Computed values

Ge3Sb4 (P63/m)
functional: PBE
remark: without LO-TO splitting
ω_max(Γ): 205 cm^-1

Cd₂RhV (Fm3̄m, cubic)
functional: MACE-MPA-0 (machine-learned potential)
remark: without LO-TO splitting
ω_max(Γ): 173 cm^-1